crystal & space group & functional & magnetization M [μB per atom] \\
\hline
Ti3O5 & P2/c & r2SCAN+U & 0.00 \\
BaFe2(P2O7)F2 & Pmmn & r2SCAN+U & 0.00 \\